formula, case, functional, remark, change of the top interface's conduction-band barrier relative to the unmodified interface [eV]
"Mo/o-Hf₀.₅Zr₀.₅O₂/Mo stack in short circuit ((001)-oriented Pca2_1 film, (110)-oriented metal)", "8 cation planes thick, ordered alloy, bcc Mo strained to fit the film, abrupt single-domain model, polarization counted from cubic fluorite, with Ti in place of the metal of the electrode's first plane at its top interface, polarized toward the top interface", PBEsol on r²SCAN+rVV10 geometries, "not checked against measurements; a band edge is near the Fermi level in r2SCAN+rVV10, so carriers may spill into the film; electrons in the film probably pin an interface's barrier", -1.00
a shorted capacitor of wurtzite Al0.67Sc0.33N (0001) between Pt(111) electrodes, "8 cation planes thick, ordered alloy with zigzag chains of the rarer cation, fcc Pt strained to fit the film, abrupt single-domain model, with Ru in place of the metal of the electrode's first plane at its top interface, polarized away from the top interface", TASK on r²SCAN+rVV10 geometries, not checked against measurements; an electrode reconstructed, -0.34